Al4NPSb2 (R3m); r²SCAN; E_f -0.2 eV atom⁻¹